| Compound | Symmetry | System | Theory | Remark | Result | experiment |
|---|---|---|---|---|---|---|
| PtMo$_2$C | P-3m1 | - | LDA | - | DOS within ~0.2 eV of E$_F$ 0.748 states/eV per atom; ⟨v$_F$⟩ 4.220 10⁵ m/s | - |
| ZnHf$_5$ | P4/mmm | neutral Hf vacancy (VHf) (site 2 of 3), 24-atom cell, Zn-rich | HSE | doubtful: it includes the strain energy of another functional's geometry | formation energy E$_f$ 2.25 eV | - |
| GaInAg$_2$Se$_2$Te$_2$ | C2 | Br replacing Se (BrSe), 1 in 8 | r²SCAN | - | substitution energy E$_{sub}$ 0.71 eV | - |
| Sc4CuSeS2 | P2/m | - | GGA-PBEsol | - | calculated E$_g$ 0.00 eV | - |
| tetragonal platinum(II) sulfide | - | vanadium replacing Pt, 1 in 16 | RS-DDH | - | calculated largest spacing between adjacent energy levels near the Fermi level 0.870 eV; calculated occupied-unoccupied gap 0.870 eV; highest spin magnetic moment among all atomic sites 2.529 μB | PtS (tetragonal, B17, P42/mmc): band gap 0.64 eV (polycrystal, thermal gap, p-type) |
| HgSe (mercury selenide) | P4$_2$/mnm | Cu replacing Hg (CuHg), 1 in 16 | r2SCAN+D4 | doubtful | net spin magnetic moment per cell 0.500 μB; highest spin magnetic moment among all atomic sites 0.140 μB | - |
| Ca$_2$CdSbBi(100) | Cmc2$_1$ | 7.0 Å film | r²SCAN | - | ionisation energy 4.25 eV | - |
| K2Sn3Te5 | C2/m | (100) surface, 13.6 Å film | GGA-PBEsol | - | ionisation energy 3.74 eV | - |
| zinc-blende beryllium polonide | - | - | HSE | - | calculated E$_g$ (direct) 2.542 eV; hole eff. mass (directional harmonic avg.) 0.197 m_e | - |
| USeO$_5$ | P2$_1$/m | nanosheet, 2 layers | HSE06+D3(BJ) | - | calculated E$_g$ 4.19 eV | - |
| Pt4Pd4Zn | I4/mmm | (110) surface, 5.8 Å film | PBEsol+DMFT | - | highest long-lived on-site d-electron moment in the paramagnetic (PM) phase 0.057 μB; maximum instantaneous local moment of a d shell 0.704 μB; quasiparticle mass enhancement 1.046 | - |
| IrTaSi | Pnma | Ag replacing Ir (AgIr), 25% Ag | r²SCAN | - | lattice parameter a 6.416 Å; length of lattice vector b 3.787 Å; cell parameter along the c axis 7.374 Å; average of the 4 shortest interatomic distances from the doping site 2.489 Å; lattice volume change on a per-atom basis 1.765 % | - |
| FeCuBr$_2$I$_2$ | P1 | - | HSE | - | lattice parameter a 6.304 Å; length of lattice vector b 6.342 Å; cell parameter along the c axis 6.949 Å | - |
| Ag$_2$TeS(100) | Cmc2$_1$ | 11.1 Å film | r2SCAN+rVV10 | doubtful: it includes the strain energy of another functional's geometry | surface energy 0.44 J m-2 | - |
| VInCsCl$_6$(11-20) | P312 | 6.5 Å film | r²SCAN | not the ground state | surface energy 0.24 J m-2 | - |
| Ni$_2$Ge (dinickel germanide) | P6$_3$/mmc | - | vdW-DF-cx | - | DOS within ~0.4 eV of E$_F$ 0.591 states/eV per atom | - |
| AuZr$_4$As | P4/mcc | Nb replacing Zr (NbZr), 1 in 16 | r²SCAN | - | DOS within ~0.4 eV of E$_F$ 0.719 states/eV per atom | - |
| CdZn$_{5}$S$_{3}$Se$_{3}$ | Cm | B incorporated on the Zn sublattice (site 3 of 5), 1 in 15 | HSE | - | calculated largest spacing between adjacent energy levels near the Fermi level 2.399 eV; calculated occupied-unoccupied gap 0.000 eV | - |
| Ag$_2$CaSe$_2$ | P-3m1 | In replacing Ca (InCa), 1 in 6 | r²SCAN | - | lattice parameter a 4.331 Å; cell parameter along the c axis 7.138 Å; average of the 6 shortest interatomic distances from the doping site 2.955 Å; lattice volume change on a per-atom basis 0.033 % | - |
| Pd$_2$Co$_3$Fe$_5$ | C2/m | - | MACE-MPA-0 (machine-learned potential) | - | E$_{form}$ 0.02 eV/atom | - |
| Al$_5$IrHf | P4/mmm | neutral Ir antisite on the Al site (IrAl) (11-fold site), 56-atom cell | r2SCAN-L | - | DOS within ~0.4 eV of E$_F$ 0.313 states/eV per atom | - |
| Hf3Ti3GeSi2 | P-62m | - | PET-MAD-S 1.6 (machine-learned potential) | - | Voigt–Reuss–Hill shear modulus 72.96 GPa; Hill-averaged Young's modulus 182.9 GPa; second-order elastic constant C$_{11}$ 220.9 GPa; second-order elastic constant C$_{12}$ 67.79 GPa; second-order elastic constant C$_{13}$ 94.53 GPa; second-order elastic constant C$_{33}$ 161.9 GPa | - |
| AlAg(100) | P4/mmm | 12.8 Å film | r²SCAN | - | average nearest-neighbor distance 2.773 Å; slab thickness between the outermost nuclei 11.27 Å; separation of the closest pair of atoms 2.710 Å | - |
| HgCd$_2$SSe$_2$(11-20) | P3m1 | 8.5 Å film | HSE | - | surface energy 0.26 J m-2 | - |